DFT results

| formula | symmetry | case | method | result |
|---|---|---|---|---|
| Ba2GeTe2F2 | P-4m2 | neutral Te-on-Ge antisite, 28-atom cell, from the pure elements | PBEsol | E_f 0.53 eV |
| B19 MoRh | - | (001) surface, 4.8 Å thick layer | r2SCAN | vacuum work function 5.09 eV |
| monoclinic HfZrH4S4 | C2/m | - | PET-OMAD-S+D3(BJ) (machine-learned potential) | cell volume per atom 16.8 Å³/atom |
| hexagonal Zr5Sb3 | P6_3/mcm | neutral antimony self-interstitial (Sb_i), 48-atom supercell | LDA | average DOS within approximately ±0.4 eV of the Fermi level 0.761 states/eV per atom |